Simulation summary

crystal; symmetry; theory; result
Y4Pt3Ga16; P4/mmm; r²SCAN; "Y-4d N(E_F) per eV per Y atom 0.25; Pt-5d N(E_F) per eV per Pt atom 0.14; Ga-4s N(E_F) per eV per Ga atom 0.067; Ga-4p N(E_F) per eV per Ga atom 0.14"
BiPtAlO6; P-31c; r²SCAN; "Bi-6s N(E_F) per eV per Bi atom 0.005; Bi-6p N(E_F) per eV per Bi atom 0.001; Pt-5d N(E_F) per eV per Pt atom 0.16; Al-3p N(E_F) per eV per Al atom 0.001; O-2p N(E_F) per eV per O atom 0.065"
Ca3ScTe4; Cmmm; r2SCAN+rVV10; "Ca-3d N(E_F) per eV per Ca atom 0.23; Sc-3d N(E_F) per eV per Sc atom 1.74; Te-5s N(E_F) per eV per Te atom 0.002; Te-5p N(E_F) per eV per Te atom 0.036"
Y4Ir7Ga6; Im-3m; r²SCAN; "Y-4d N(E_F) per eV per Y atom 0.31; Ir-5d N(E_F) per eV per Ir atom 0.50; Ga-4s N(E_F) per eV per Ga atom 0.025; Ga-4p N(E_F) per eV per Ga atom 0.39"
CaPtBr5; C2/c; r2SCAN+rVV10; "Ca-3d N(E_F) per eV per Ca atom 0.003; Pt-5d N(E_F) per eV per Pt atom 0.31; Br-4p N(E_F) per eV per Br atom 0.075"
Zr3Ni2Pd2Sb4; Pm; r²SCAN; "Zr-4d N(E_F) per eV per Zr atom 0.53; Ni-3d N(E_F) per eV per Ni atom 0.31; Pd-4d N(E_F) per eV per Pd atom 0.13; Sb-5s N(E_F) per eV per Sb atom 0.012; Sb-5p N(E_F) per eV per Sb atom 0.12"
CaCuAgIn; F-43m; r²SCAN; "Ca-3d N(E_F) per eV per Ca atom 0.48; Cu-3d N(E_F) per eV per Cu atom 0.10; Ag-4d N(E_F) per eV per Ag atom 0.056; In-5s N(E_F) per eV per In atom 0.036; In-5p N(E_F) per eV per In atom 0.72"
Zr2CAs; P6_3/mmc; r²SCAN; "Zr-4d N(E_F) per eV per Zr atom 0.78; C-2p N(E_F) per eV per C atom 0.13; As-4s N(E_F) per eV per As atom 0.011; As-4p N(E_F) per eV per As atom 0.29"
TaNb2Si2; P4/mbm; r²SCAN; "Ta-5d N(E_F) per eV per Ta atom 1.15; Nb-4d N(E_F) per eV per Nb atom 0.68; Si-3p N(E_F) per eV per Si atom 0.12"
Ba4PtAs; I4/mcm; r²SCAN; "Ba-5d N(E_F) per eV per Ba atom 0.54; Pt-5d N(E_F) per eV per Pt atom 0.086; As-4s N(E_F) per eV per As atom 0.020; As-4p N(E_F) per eV per As atom 0.29"
Ca2PtGa12; P4/mmm; r²SCAN; "Ca-3d N(E_F) per eV per Ca atom 0.25; Pt-5d N(E_F) per eV per Pt atom 0.088; Ga-4s N(E_F) per eV per Ga atom 0.039; Ga-4p N(E_F) per eV per Ga atom 0.22"
TmCuAs2; P4/nmm; r²SCAN; "Tm-5d N(E_F) per eV per Tm atom 0.13; Cu-3d N(E_F) per eV per Cu atom 0.095; As-4s N(E_F) per eV per As atom 0.023; As-4p N(E_F) per eV per As atom 0.23"